DFT results

We ran DFT-PBE on K2TaBiO6 (space group Fm-3m) (remark: doubtful: the gap is so narrow that the bands may be inverted) and found that its hole effective mass mh* harmonically averaged over directions is 1.472 m0.
When Mg2CdCl6 (space group P-31m) is calculated with vdW-DF-C09 (remark: doubtful), the hole effective mass mh* harmonically averaged over directions is 1.808 m0.
When Si3Ge3N8 (space group R-3m) is calculated with DFT-PBE, the hole effective mass mh* harmonically averaged over directions is 0.834 m0 and the enthalpy of mixing ΔH_mix from the Fd-3m end members Si3N4 and Ge3N4 is -22.59 meV per atom.
We ran DFT-PBE on MgZnSn2O6 (space group R3) (remark: doubtful) and found that its hole effective mass mh* harmonically averaged over directions is 2.270 m0.